Simulation summary

## La4ZnIn [C2/m]
DFT (r2SCAN) results
⟨V_Bader⟩(La): 31.2 Å3
⟨V_Bader⟩(Zn): 29.8 Å3
⟨V_Bader⟩(In): 37.6 Å3